DFT results

compound; system; functional; remark; result
P-4m2 phase of Si₃Ge with gallium substituted for 3.12% of its germanium atoms (3.8×10²⁰ dopants per cm³); chemically ordered alloy, periodic neutral impurities, r2SCAN lattice of the undoped host, spin-orbit coupling neglected; r2SCAN; not checked against measurements; "energy shift of the top of the valence band on doping, with the cores of the host atoms lined up 0.070 eV; VBM spectral weight 96 %; Ga character at the top of the valence band 3.2 %; conduction-band shift ΔEc relative to the undoped crystal, aligned at the host cores 0.034 eV; conduction-band-edge spectral weight after doping 99 %; fraction of the conduction band edge state on gallium 0.8 %"
Ge-doped GaN (P63mc, 6.25% of Ga sites substituted, 2.7×10²¹ cm⁻³); without spin-orbit coupling, periodic arrangement of neutral dopant atoms, undoped bulk r2SCAN cell dimensions; LAK on r2SCAN geometries; not checked against measurements; "energy shift of the top of the valence band on doping, with the cores of the host atoms lined up -0.074 eV; VBM spectral weight 91 %; Ge character at the top of the valence band 0.3 %; conduction-band shift ΔEc relative to the undoped crystal, aligned at the host cores -0.275 eV; conduction-band-edge spectral weight after doping 95 %; fraction of the conduction band edge state on germanium 7.2 %"
GaN (P63mc) with S on 6.25% of the N sites (2.7×10²¹ cm⁻³); periodic array of neutral dopants, at the undoped r2SCAN lattice, no spin-orbit coupling; LAK on r2SCAN geometries; "not checked against measurements; its carriers are neither clearly free nor bound"; "energy shift of the top of the valence band on doping, with the cores of the host atoms lined up -0.042 eV; VBM spectral weight 94 %; S character at the top of the valence band 7.5 %"
hexagonal SiC (4H, P6₃mc) with 1.3×10²¹ P atoms/cm³ occupying 2.78% of the Si positions; periodic supercell, dopant charge state q = 0, k site next to 4 C, undoped r2SCAN cell parameters, site point group 3m, SOC not included; r2SCAN; "not checked against measurements; another form is close in energy, and other methods may prefer it"; "energy shift of the top of the valence band on doping, with the cores of the host atoms lined up -0.041 eV; VBM spectral weight 98 %; P character at the top of the valence band 0.5 %; conduction-band shift ΔEc relative to the undoped crystal, aligned at the host cores -0.062 eV; conduction-band-edge spectral weight after doping 99 %; fraction of the conduction band edge state on phosphorus 5.0 %"
Sc-doped ZnO (P63mc, 2.78% of Zn sites substituted, 1.2×10²¹ cm⁻³); without spin-orbit coupling, periodic arrangement of neutral dopant atoms, undoped bulk r2SCAN cell dimensions; TASK on r2SCAN geometries; not checked against measurements; "energy shift of the top of the valence band on doping, with the cores of the host atoms lined up -0.023 eV; VBM spectral weight 89 %; Sc character at the top of the valence band 0.1 %; conduction-band shift ΔEc relative to the undoped crystal, aligned at the host cores -0.015 eV; conduction-band-edge spectral weight after doping 99 %; fraction of the conduction band edge state on scandium 0.9 %"
c-Ge (Fd-3m) at a substitutional In doping level of 6.8×10²⁰ cm⁻³ (atomic fraction 1.56%); periodic dopants in charge state q = 0, undoped lattice parameters from r2SCAN, w/o SOC, CB edge taken as Ec(L); LAK on r2SCAN geometries; not checked against measurements; "energy shift of the top of the valence band on doping, with the cores of the host atoms lined up 0.139 eV; VBM spectral weight 93 %; In character at the top of the valence band 4.0 %; conduction-band shift ΔEc relative to the undoped crystal, aligned at the host cores 0.054 eV; conduction-band-edge spectral weight after doping 94 %; fraction of the conduction band edge state on indium 0.4 %"
InAs (F-43m) at 6.25% Si occupancy of the In site (1.1×10²¹ Si atoms per cm³); without spin-orbit coupling, r2SCAN+rVV10 cell size and shape kept as before doping, periodically spaced neutral dopants; r2SCAN; not checked against measurements; "energy shift of the top of the valence band on doping, with the cores of the host atoms lined up -0.111 eV; VBM spectral weight 94 %; Si character at the top of the valence band 0.6 %; conduction-band shift ΔEc relative to the undoped crystal, aligned at the host cores -0.208 eV; conduction-band-edge spectral weight after doping 95 %; fraction of the conduction band edge state on silicon 3.4 %"
Sn-doped InAs (F-43m, 2.8×10²⁰ cm⁻³, 1.56% of In sites substituted); without spin-orbit coupling, r2SCAN+rVV10 cell size and shape kept as before doping, periodically spaced neutral dopants; LAK on r2SCAN geometries; not checked against measurements; "energy shift of the top of the valence band on doping, with the cores of the host atoms lined up -0.020 eV; VBM spectral weight 99 %; Sn character at the top of the valence band 0.2 %; conduction-band shift ΔEc relative to the undoped crystal, aligned at the host cores -0.059 eV; conduction-band-edge spectral weight after doping 97 %; fraction of the conduction band edge state on tin 1.8 %"